Calculated properties

ZrSnS4, sheet / r²SCAN / valence band maximum below the vacuum level: 6.9 eV
Sn₂GeS₂Se₄, two-dimensional (2D) nanosheet / HSE / valence band maximum below the vacuum level: 6.4 eV
beta-tellurium monoiodide, two-dimensional (2D) nanosheet, 2 monolayers / rev-vdW-DF2 / valence band maximum below the vacuum level: 5.9 eV
LiO2Cl, S substituting for Cl in a sheet, 1 in 8 / HSEsol (remark: doubtful) / valence band maximum below the vacuum level: 5.2 eV
Cs2KCrBr6 [Fm-3m], (110) surface, 7.9 Å film / HSE / valence band maximum below the vacuum level: 6.5 eV
AsSBr [P2₁/m], two-dimensional (2D) nanosheet, 1 monolayer / TASK / valence band maximum below the vacuum level: 6.5 eV
Bi2Sb2Te3 [R-3m], (11-20) surface, 8.7 Å film / HSE / valence band maximum below the vacuum level: 4.5 eV
Re2SSeTe2 [P-1], sheet, 3 layers / HSE06+D3(BJ) / valence band maximum below the vacuum level: 5.3 eV
Zr₃Se₄Te₂, S atom occupying a Te lattice site in a sheet, S doping level: 10% / TASK / valence band maximum below the vacuum level: 5.4 eV
Ba₂Bi₂S₅ (110) surface [C2/m], 9.7 Å thick film / vdW-DF-cx / valence band maximum below the vacuum level: 3.9 eV
Mg2CdTe3 [Cc], (010) surface, 20.5 Å film / r²SCAN / valence band maximum below the vacuum level: 6.0 eV
CsRbPdSe₂ (100) surface [Imm2], 11.5 Å thick film / HISS / valence band maximum below the vacuum level: 2.7 eV
RbAlPH (11-20) surface [P6₃mc], 9.9 Å thick film / r²SCAN / valence band maximum below the vacuum level: 3.6 eV
ZrSn2S5Se [Cm], sheet, 1 layer / r²SCAN / valence band maximum below the vacuum level: 6.4 eV
KInO2 [P63/mmc], (11-20) surface, 5.0 Å film / HISS / valence band maximum below the vacuum level: 5.7 eV
LiRhS₂ (10-10) surface [P-3m1], 9.3 Å thick film / TASK / valence band maximum below the vacuum level: 5.2 eV
BiTeCl [P63mc], sheet, 3 layers / r2SCAN+D3(BJ) (remark: doubtful) / valence band maximum below the vacuum level: 4.4 eV
Ga₂SnI₆ [R3], two-dimensional (2D) nanosheet, 2 monolayers / MS0 / valence band maximum below the vacuum level: 6.0 eV
Pt₃TeS₄Se [R3], two-dimensional (2D) nanosheet, 2 monolayers / LDA (remark: doubtful) / valence band maximum below the vacuum level: 4.9 eV
HgPH₃ [P2₁/m], two-dimensional (2D) nanosheet, 2 monolayers / r2SCAN+rVV10 / valence band maximum below the vacuum level: 5.1 eV
Pd₂Se₃, two-dimensional (2D) nanosheet / HISS / valence band maximum below the vacuum level: 6.0 eV
Zn6S5Se [P31m], (10-10) surface, 17.2 Å film / HSE / valence band maximum below the vacuum level: 6.7 eV
θ-aluminum oxide (100) surface, 17.2 Å thick film / GGA-PBEsol / valence band maximum below the vacuum level: 6.9 eV
LiLa2O3H [Immm], (010) surface, 9.3 Å film / BLYP+D3 / valence band maximum below the vacuum level: 3.4 eV
pyrite-type magnesium ditelluride (110) surface, 7.4 Å thick film / HSE06@PBE / valence band maximum below the vacuum level: 5.2 eV
MgCuAs (11-20) surface [P6₃mc], 8.2 Å thick film / HSE / valence band maximum below the vacuum level: 4.1 eV
GaAl₄P₄As (010) surface [Cm], 5.8 Å thick film / GGA-PBEsol / valence band maximum below the vacuum level: 5.5 eV
InGaAl2O6 [C2/c], (001) surface, 5.2 Å film / r2SCAN+D3(BJ) / valence band maximum below the vacuum level: 6.9 eV
Cd₂HgTe₃, thin (010)-oriented layer, ≈14-Å-thick layer, film plane {110} in the underlying cubic frame, outermost Te exchanged for S / LDA / valence band maximum below the vacuum level: 5.4 eV
Sn₂STe (010) surface [Pmc2₁], 9.2 Å thick film / HSE / valence band maximum below the vacuum level: 5.2 eV
HfSn₂S₃Se₃, two-dimensional (2D) nanosheet / GGA-PBEsol (remark: doubtful) / valence band maximum below the vacuum level: 5.9 eV
La₂GeI₂ [R-3m], two-dimensional (2D) nanosheet, 2 monolayers / rev-vdW-DF2 / valence band maximum below the vacuum level: 5.0 eV